Compound  Space group  System  Functional  Remark  Bond distance r_Hf–C (bond with the largest elongation, ε_tensile = 10%) [angstrom]  Bond distance r_Hf–C (bond with the largest elongation, ε_tensile = 12.5%) [angstrom]  Bond distance r_Hf–C (bond with the largest elongation, ε_tensile = 15%) [angstrom]  Bond distance r_Hf–C (bond with the largest elongation, ε_tensile = 17.5%) [angstrom]  Bond distance r_Hf–C (bond with the largest elongation, ε_tensile = 20%) [angstrom]  Bond distance r_Hf–C (bond with the largest elongation, ε_tensile = 22.5%) [angstrom]
HfC (hafnium(IV) carbide)  #225  under [100] uniaxial tensile stress  r2SCAN meta-GGA  past the first instability in r2SCAN  2.552  2.610  2.668  2.726  2.784  2.842